Calculated properties

1. CaPbPI (space group Pmm2): DFT (PBE) ρ 4.008 g/cc, nearest-neighbor distance averaged over all atoms 2.826 Å, a-axis lattice constant 4.262 Å, lattice constant b 4.735 Å, cell parameter along the c axis 8.318 Å, mean Ca-site bond distance (CN = 4) 2.926 Å